DFT results

We ran HSE06 on MnP-type PdSi (Pnma) (at 4.5 GPa) and found that its calculated band gap is 0.00 eV. In experiments on PdSi (B31, Pnma) at ambient pressure, the band gap is 0 eV (a metal, no gap).
When C₁₂H₁₀Cl₂HgN₂O₄ (P1̄) (biaxially strained by -3% in the (001) plane) is calculated with HSE06+D3, the calculated band gap is 3.70 eV.
We ran r2SCAN on Sr2MgPBi (P4/mmm) and found that its calculated band gap is 0.00 eV.
When Y₂InGaAl₃Sb₇ (Cm) is calculated with HSE06, the calculated band gap is 0.28 eV.